When NaCl-type tin monoselenide (+2.25% biaxial (111) strain at constant perpendicular cell length) is calculated with DFT-PBEsol, the ΔE vs. the undeformed cell is 9.744 meV per atom and the mean in-plane stress (negative in compression) is 2.557 GPa.
When AlB2-type TaB2 (P6/mmm) (+3.6% uniaxial strain along [11-20]) is calculated with DFT-r2SCAN, the mean transverse strain ε$_{trans}$ is -0.900 %.